When rhombohedral Lu2Rh3Ge (lutetium rhodium germanide) (space group R-3m) is calculated with r2SCAN meta-GGA, the total magnetic moment per atom is 0.00 μ_B/atom.

When monoclinic LuO(OH)·H2O (space group P21) is calculated with r2SCAN+D4, the total magnetic moment per atom is 0.00 μ_B/atom.